Computed values

| Formula | Case | Method | Remark | Result |
|---|---|---|---|---|
| a-Si₃N₄ with 4.3 NH₂/nm² and 4.3 NH/nm² | O atom (in C6O6W; bonded to C; 5.4 Å above the adsorbate-free surface's top heavy atom) of reacted W(CO)6 (inserted into a surface Si-N bond), 0.86 nm⁻² coverage | HSE06 ΔSCF on r2SCAN+rVV10 geometries | its lab check passed, but had no case like this; one small patch, and a learned potential made the glass; the surface is metastable, as it has a lower form; other products may be lower | O 1s binding energy (referenced to the vacuum level of the adsorbate-free surface, calibrated to one measured line) 536.29 eV |
| ionization of [In(NO₃)(H₂O)₅]²⁺ in water to H⁺ and the conjugate base [In(NO₃)(OH)(H₂O)₄]⁺ | ligand, in any protonation state: nitrate | LC-ωPBE-D3(BJ)/SMD//B3LYP-D4 with no outer waters and a literature proton hydration energy | the same calculation in ωB97M-V/SMD missed its lab check; the method's mean absolute error on like measurements is 4.1 log units | pKa value at 25 °C 1.8 |
| the gas-phase dissociative ionization e⁻ + HfF2(NH2) → HfF(NH2) + F⁺ + 2 e⁻ | - | ωB97M-V//ωB97X-D3(BJ) | not checked against measurements; the spin-orbit correction may lower a closed shell slightly too much | thermodynamic energy threshold E_thr at 0 K 24.07 eV |
| gaseous BH(OMe)2 | name: dimethoxyborane | ωB97X-D3(BJ) | - | B–H distance (center to ligand) 1.200 Å; B–O distance (center to ligand) 1.357 Å; smallest H–B–O bond angle 118 degrees; largest ∠H–B–O 122 degrees; θ(O–B–O) 120 degrees |
| fluorinated hexagonal La2O3(0001), with 15.0 F per nm² | - | HSE06 ΔSCF on r2SCAN+rVV10 geometries | its lab check passed, but had no case like this; one of several forms of this termination; the surface is metastable, as it has a lower form; the substrate's O line converged slowly | oxygen 1s ionisation energy (interior line, approx. 6 Å below the surface, relative to vacuum, calibrated against a single measured line) 534.38 eV |
| gaseous Nb(NtBu)Br2 | name: dibromo(tert-butylimido)niobium | binary-encounter-Bethe (BEB) theory on Hartree-Fock orbitals with an ωB97M-V threshold | not checked against measurements; Hartree-Fock's electronic state may differ from DFT's | total electron-impact ionization cross section at 8 eV 0.00807 Å²; total electron-impact ionization cross section at 10 eV 0.450 Å²; total electron-impact ionization cross section at 12 eV 1.20 Å²; total electron-impact ionization cross section at 15 eV 4.11 Å²; total electron-impact ionization cross section at 20 eV 9.81 Å²; total electron-impact ionization cross section at 30 eV 17.4 Å² |
| amorphous In2O3 | In atom (bonded to 5 O at 2.01 to 2.26 Å), defect-free, quenched sample 3 | LAK on r2SCAN geometries | such values missed their lab check, which had only other elements; a learned potential made the glass | quadrupole coupling constant C_Q of ¹¹⁵In -242 MHz |
| GaN(0001), with OH on three in four of the top Ga atoms and H2O on the rest | reaction O-H* + SiMe3(NMe2) → O-SiMe3* + HNMe2 (first ligand exchange), 1.05 nm² cell | r2SCAN+rVV10 | the polar slab has an unscreened field | difference in zero-point energy between the transition state and the adsorbed state 0.03 eV; ZPE correction to the transition state energy, referenced to the separated reactants 0.04 eV; change in the pre-reaction adsorption energy on including ZPE 0.01 eV; ZPE(separated products) − ZPE(separated reactants) 0.05 eV |